Computed values

Rb2K2OCl2 (space group I4/mmm) by r2SCAN+rVV10 → volume 30.1 Å³/atom
orthorhombic KLuZnSe3 (space group Cmcm) by HSE → volume 27.4 Å³/atom
orthorhombic VMo5 (space group Cmmm) by r²SCAN → volume 15.2 Å³/atom
orthorhombic KGe3As3 (space group Pnma) by HSEsol → volume 25.9 Å³/atom